Calculations on a Hg-for-Hf substitution ($\mathrm{Hg_{Hf}}$) in monoclinic HfO$_2$ (spin state with total moment 1 μB for defect charge -3 and 0 μB for defect charge -4, metastable form of the defect at charge -4) with HISS (remark: one charge is never the lowest (negative U); the host also self-traps holes; such values missed their lab check) yield a vertical emission energy for radiative capture of a hole by the defect in charge state -4 of 3.63 eV.